* AgCu3Zr8 (space group #123): r2SCAN absorption of a small sphere in water (400 to 700 nm) 13 μm²/μm³, absorption of a small sphere in water (700 to 1350 nm) 4.5 μm²/μm³
* CrB4 (space group #58): r2SCAN absorption of a small sphere in water (400 to 700 nm) 8.6 μm²/μm³, absorption of a small sphere in water (700 to 1350 nm) 4.0 μm²/μm³
* IrSc3C4 (space group #12): r2SCAN absorption of a small sphere in water (400 to 700 nm) 12 μm²/μm³, absorption of a small sphere in water (700 to 1350 nm) 5.3 μm²/μm³
* Sn2ZnCuBa (space group #119): r2SCAN absorption of a small sphere in water (400 to 700 nm) 14 μm²/μm³, absorption of a small sphere in water (700 to 1350 nm) 7.6 μm²/μm³
* Co5Zr4Mg (space group #123): r2SCAN absorption of a small sphere in water (400 to 700 nm) 12 μm²/μm³, absorption of a small sphere in water (700 to 1350 nm) 6.1 μm²/μm³
* Ni4NdB (space group #191): r2SCAN absorption of a small sphere in water (400 to 700 nm) 15 μm²/μm³, absorption of a small sphere in water (700 to 1350 nm) 4.3 μm²/μm³
* Pd3IrSc2Si4 (space group #115): r2SCAN absorption of a small sphere in water (400 to 700 nm) 15 μm²/μm³, absorption of a small sphere in water (700 to 1350 nm) 6.4 μm²/μm³
* In5IrSc (space group #123): r2SCAN absorption of a small sphere in water (400 to 700 nm) 14 μm²/μm³, absorption of a small sphere in water (700 to 1350 nm) 5.1 μm²/μm³
* NiBaSi (space group #64): r2SCAN absorption of a small sphere in water (400 to 700 nm) 24 μm²/μm³, absorption of a small sphere in water (700 to 1350 nm) 5.7 μm²/μm³
* SrNi3Zn2 (space group P6/mmm): r2SCAN absorption of a small sphere in water (400 to 700 nm) 23 μm²/μm³, absorption of a small sphere in water (700 to 1350 nm) 4.6 μm²/μm³
* Co2EuSi2 (space group #139): r2SCAN absorption of a small sphere in water (400 to 700 nm) 18 μm²/μm³, absorption of a small sphere in water (700 to 1350 nm) 7.6 μm²/μm³
* In6Mg5Sr (space group #65): r2SCAN absorption of a small sphere in water (400 to 700 nm) 11 μm²/μm³, absorption of a small sphere in water (700 to 1350 nm) 2.1 μm²/μm³
* CuNiSrSi (space group #187): r2SCAN absorption of a small sphere in water (400 to 700 nm) 33 μm²/μm³, absorption of a small sphere in water (700 to 1350 nm) 5.4 μm²/μm³
* Sr3Pt2Ga4 (space group C2/m): r2SCAN absorption of a small sphere in water (400 to 700 nm) 30 μm²/μm³, absorption of a small sphere in water (700 to 1350 nm) 8.9 μm²/μm³
* Au4GaBi (space group C2/m): r2SCAN absorption of a small sphere in water (400 to 700 nm) 14 μm²/μm³, absorption of a small sphere in water (700 to 1350 nm) 3.2 μm²/μm³
* Al4Cu2Zr (space group #11): r2SCAN absorption of a small sphere in water (400 to 700 nm) 8.8 μm²/μm³, absorption of a small sphere in water (700 to 1350 nm) 3.8 μm²/μm³
* IrNi6V2 (space group #12): r2SCAN absorption of a small sphere in water (400 to 700 nm) 8.0 μm²/μm³, absorption of a small sphere in water (700 to 1350 nm) 2.5 μm²/μm³
* Ru3CoCe2 (space group #166): r2SCAN absorption of a small sphere in water (400 to 700 nm) 10 μm²/μm³, absorption of a small sphere in water (700 to 1350 nm) 2.6 μm²/μm³
* InNi4Si (space group #26): r2SCAN absorption of a small sphere in water (400 to 700 nm) 21 μm²/μm³, absorption of a small sphere in water (700 to 1350 nm) 4.7 μm²/μm³
* ZnNb4C2 (space group #63): r2SCAN absorption of a small sphere in water (400 to 700 nm) 13 μm²/μm³, absorption of a small sphere in water (700 to 1350 nm) 5.1 μm²/μm³
* PdNa2P (space group #63): r2SCAN absorption of a small sphere in water (400 to 700 nm) 16 μm²/μm³, absorption of a small sphere in water (700 to 1350 nm) 9.2 μm²/μm³
* ZnCu (space group #12): r2SCAN absorption of a small sphere in water (400 to 700 nm) 23 μm²/μm³, absorption of a small sphere in water (700 to 1350 nm) 1.3 μm²/μm³
* RhCr4V5 (space group #123): r2SCAN absorption of a small sphere in water (400 to 700 nm) 7.6 μm²/μm³, absorption of a small sphere in water (700 to 1350 nm) 4.5 μm²/μm³
* AlAu2Mg8 (space group #44): r2SCAN absorption of a small sphere in water (400 to 700 nm) 9.6 μm²/μm³, absorption of a small sphere in water (700 to 1350 nm) 4.2 μm²/μm³